When ScTaO4 (Cmmm) is calculated with DFT-PBE, the harmonic average of the effective mass of holes over crystal directions is 2.130 mₑ.

When α-quartz SiO2 (P3221) is calculated with PBEsol+D3(BJ)-ATM, the static dielectric constant κ is 5. In experiments on it, the static permittivity is 4.3 (quartz, 293 K).

We ran rigid-ion Morse (force field) on tetragonal BaTiO3 (P4mm) (+2% biaxial strain in the (001) plane, other dimensions held) (remark: doubtful) and found that its strain energy per atom is 10.70 meV atom⁻¹ and its average in-plane stress (tensile positive) is 6.327 GPa.

When Mg3ZnTe4 (Cmmm) (+1.5% uniaxial strain along [001]) is calculated with DFT-r2SCAN, the cell volume per atom is 26 Å3/atom.